monoclinic hafnium oxide, nickel-for-hafnium substitution (Ni_Hf), charge 0, spin 1, about C1 symmetry, nucleus: Hf with 7 O at 2.04 to 2.25 Å, 3.82 Å from the atom with the most spin by DD-PBE0 on HSE06 geometries (remark: hardly checked against measurements for such a metal; the ground state is unsure; the isotropic part lacks core polarization) → A_iso(¹⁷⁷Hf) -7.83 MHz, ¹⁷⁷Hf dipolar HFC A_dip (A∥ = A_iso + 2A_dip) -0.31 MHz